Q: What does r2SCAN give for zinc blende AlN co-doped with 12.5% Zn and 12.5% Ti on the cation sites (fully relaxed, single Al36Zn6Ti6N48 SQS) (remark: not checked against measurements)?
A: The lattice constant a is 4.424 Å.

Q: What does LDA give for the polar Pca2₁ phase of ZrO2 with 3.12 cat.% Sr and compensating vacancies on 1.56% of O sites (fully relaxed, single Zr31SrO63 SQS) (remark: not checked against measurements)?
A: The lattice constant a is 5.222 Å, the lattice constant b is 5.021 Å and the lattice constant c is 5.054 Å.